Simulation summary

When LaTh3Co8 in P-4m2 is calculated with DFT (r2SCAN), the formation energy per atom is -0.05 eV/atom.